Q: What does r2SCAN give for Rh5La2B4 [Fmmm]?
A: The electron occupation of the 2p subshell per boron atom is 2.3 and the normalized first moment of the occupied B 2p projected density of states about E_F is -4.18 eV.

Q: What does r2SCAN give for Ru2La2Ge2C [C2/m]?
A: The electron occupation of the 5d subshell per lanthanum atom is 2.1, the normalized first moment of the occupied La 5d projected density of states about E_F is -2.56 eV, the electron occupation of the 4f subshell per lanthanum atom is 0.2, the normalized first moment of the occupied La 4f projected density of states about E_F is -2.00 eV, the electron occupation of the 4d subshell per ruthenium atom is 7.2 and the normalized first moment of the occupied Ru 4d projected density of states about E_F is -2.88 eV.

Task: estimate the r2SCAN+rVV10 result for RbAuBrCl2 [C2/m].
Answer: electron occupation of the 4p subshell per rubidium atom 6.0, occupied Rb 4p band center relative to the valence band maximum -9.77 eV, electron occupation of the 5d subshell per gold atom 9.3, occupied Au 5d band center relative to the valence band maximum -3.15 eV, electron occupation of the 4p subshell per bromine atom 5.5 and occupied Br 4p band center relative to the valence band maximum -1.94 eV

Q: What does r2SCAN give for MgGa2GeN4 [I-42m]?
A: The electron occupation of the 4s subshell per gallium atom is 0.8, the occupied Ga 4s band center relative to the valence band maximum is -7.38 eV, the electron occupation of the 4p subshell per gallium atom is 1.0, the occupied Ga 4p band center relative to the valence band maximum is -3.09 eV, the electron occupation of the 4s subshell per germanium atom is 0.9 and the occupied Ge 4s band center relative to the valence band maximum is -9.93 eV.

Task: estimate the r2SCAN result for Ga3PdCe [Cmcm].
Answer: electron occupation of the 4s subshell per gallium atom 1.0, normalized first moment of the occupied Ga 4s projected density of states about E_F -6.60 eV, electron occupation of the 4p subshell per gallium atom 2.1 and normalized first moment of the occupied Ga 4p projected density of states about E_F -3.27 eV

Q: What does r2SCAN give for CoTi4Ge [P4/mcc]?
A: The electron occupation of the 3d subshell per titanium atom is 2.9, the normalized first moment of the occupied Ti 3d projected density of states about E_F is -1.42 eV, the electron occupation of the 3d subshell per cobalt atom is 7.9, the normalized first moment of the occupied Co 3d projected density of states about E_F is -2.25 eV, the electron occupation of the 4s subshell per germanium atom is 1.4 and the normalized first moment of the occupied Ge 4s projected density of states about E_F is -9.14 eV.

Q: What does r2SCAN+rVV10 give for C6H6N10O8 [P-1]?
A: The electron occupation of the 2p subshell per carbon atom is 2.2, the occupied C 2p band center relative to the valence band maximum is -5.31 eV, the electron occupation of the 1s subshell per hydrogen atom is 0.5, the occupied H 1s band center relative to the valence band maximum is -7.70 eV, the electron occupation of the 2p subshell per oxygen atom is 4.4 and the occupied O 2p band center relative to the valence band maximum is -3.70 eV.

Task: estimate the r2SCAN+rVV10 result for ScCuCaTe3 [C2/m].
Answer: electron occupation of the 5p subshell per tellurium atom 4.9 and occupied Te 5p band center relative to the valence band maximum -2.88 eV

Task: estimate the r2SCAN result for YNi3Ga2 [P-62m].
Answer: electron occupation of the 4d subshell per yttrium atom 2.1, normalized first moment of the occupied Y 4d projected density of states about E_F -2.94 eV, electron occupation of the 3d subshell per nickel atom 8.9, normalized first moment of the occupied Ni 3d projected density of states about E_F -2.00 eV, electron occupation of the 4s subshell per gallium atom 1.2 and normalized first moment of the occupied Ga 4s projected density of states about E_F -7.16 eV

Q: What does r2SCAN give for PdAgAsO6 [P-31c]?
A: The electron occupation of the 4d subshell per silver atom is 9.2, the occupied Ag 4d band center relative to the valence band maximum is -3.52 eV, the electron occupation of the 4d subshell per palladium atom is 7.8, the occupied Pd 4d band center relative to the valence band maximum is -4.13 eV, the electron occupation of the 4s subshell per arsenic atom is 0.7 and the occupied As 4s band center relative to the valence band maximum is -9.48 eV.

Task: estimate the r2SCAN result for TlSbF4 [P21/c].
Answer: electron occupation of the 5p subshell per antimony atom 1.2, occupied Sb 5p band center relative to the valence band maximum -3.91 eV, electron occupation of the 2p subshell per fluorine atom 5.6 and occupied F 2p band center relative to the valence band maximum -3.49 eV

Q: What does r2SCAN give for La3Pd3Zn [Cmcm]?
A: The electron occupation of the 5d subshell per lanthanum atom is 2.2, the normalized first moment of the occupied La 5d projected density of states about E_F is -2.06 eV, the electron occupation of the 4f subshell per lanthanum atom is 0.2, the normalized first moment of the occupied La 4f projected density of states about E_F is -2.16 eV, the electron occupation of the 4d subshell per palladium atom is 9.3 and the normalized first moment of the occupied Pd 4d projected density of states about E_F is -3.42 eV.

Task: estimate the r2SCAN+rVV10 result for K2P3 [Fmmm].
Answer: electron occupation of the 3p subshell per potassium atom 6.0, occupied K 3p band center relative to the valence band maximum -14.76 eV, electron occupation of the 3p subshell per phosphorus atom 3.8 and occupied P 3p band center relative to the valence band maximum -3.53 eV

Task: estimate the r2SCAN+rVV10 result for SnPb4Se5 [R-3m].
Answer: electron occupation of the 6s subshell per lead atom 1.9, occupied Pb 6s band center relative to the valence band maximum -7.84 eV, electron occupation of the 6p subshell per lead atom 1.6, electron occupation of the 5s subshell per tin atom 1.9, occupied Sn 5s band center relative to the valence band maximum -5.91 eV and electron occupation of the 5p subshell per tin atom 1.7

Q: What does r2SCAN+rVV10 give for BeCs2S2 [P21/c]?
A: The electron occupation of the 5p subshell per cesium atom is 5.9, the occupied Cs 5p band center relative to the valence band maximum is -8.13 eV, the electron occupation of the 3p subshell per sulfur atom is 5.0 and the occupied S 3p band center relative to the valence band maximum is -1.43 eV.

Task: estimate the r2SCAN result for GaMgNaF6 [P-31c].
Answer: electron occupation of the 4s subshell per gallium atom 0.4, occupied Ga 4s band center relative to the valence band maximum -4.38 eV, electron occupation of the 4p subshell per gallium atom 0.5, occupied Ga 4p band center relative to the valence band maximum -2.58 eV, electron occupation of the 2p subshell per fluorine atom 5.7 and occupied F 2p band center relative to the valence band maximum -1.16 eV

Q: What does r2SCAN give for Ni3Mn [P63/mmc]?
A: The electron occupation of the 3d subshell per manganese atom is 5.7, the normalized first moment of the occupied Mn 3d projected density of states about E_F is -2.60 eV, the electron occupation of the 3d subshell per nickel atom is 8.8 and the normalized first moment of the occupied Ni 3d projected density of states about E_F is -2.22 eV.

Task: estimate the r2SCAN+rVV10 result for AuBa4Sb2 [R-3m].
Answer: electron occupation of the 5p subshell per antimony atom 4.8 and normalized first moment of the occupied Sb 5p projected density of states about E_F -2.24 eV

Task: estimate the r2SCAN result for Ca4SrBa4 [I4/mmm].
Answer: electron occupation of the 5p subshell per barium atom 6.0 and normalized first moment of the occupied Ba 5p projected density of states about E_F -14.65 eV

Q: What does r2SCAN give for Pb4Na15 [I-43d]?
A: The electron occupation of the 6s subshell per lead atom is 1.8, the normalized first moment of the occupied Pb 6s projected density of states about E_F is -7.88 eV, the electron occupation of the 6p subshell per lead atom is 3.9 and the normalized first moment of the occupied Pb 6p projected density of states about E_F is -0.88 eV.

Q: What does r2SCAN+rVV10 give for C5H4BF3N2O3 [Pca21]?
A: The electron occupation of the 2p subshell per carbon atom is 2.7, the occupied C 2p band center relative to the valence band maximum is -4.14 eV, the electron occupation of the 1s subshell per hydrogen atom is 0.7, the occupied H 1s band center relative to the valence band maximum is -5.13 eV, the electron occupation of the 2p subshell per boron atom is 0.8 and the occupied B 2p band center relative to the valence band maximum is -5.31 eV.

Q: What does r2SCAN+rVV10 give for Ba6PtAs2N [P21/c]?
A: The electron occupation of the 4p subshell per arsenic atom is 4.8, the normalized first moment of the occupied As 4p projected density of states about E_F is -2.05 eV, the electron occupation of the 2p subshell per nitrogen atom is 4.7 and the normalized first moment of the occupied N 2p projected density of states about E_F is -1.86 eV.

Task: estimate the r2SCAN result for PbBi2Nb2O9 [Cmc21].
Answer: electron occupation of the 6p subshell per bismuth atom 1.3, occupied Bi 6p band center relative to the valence band maximum -3.45 eV, electron occupation of the 4d subshell per niobium atom 2.5, occupied Nb 4d band center relative to the valence band maximum -3.99 eV, electron occupation of the 2p subshell per oxygen atom 4.9 and occupied O 2p band center relative to the valence band maximum -2.58 eV

Q: What does r2SCAN give for Tm9Fe10Ge10 [Immm]?
A: The electron occupation of the 4p subshell per germanium atom is 3.2 and the normalized first moment of the occupied Ge 4p projected density of states about E_F is -3.05 eV.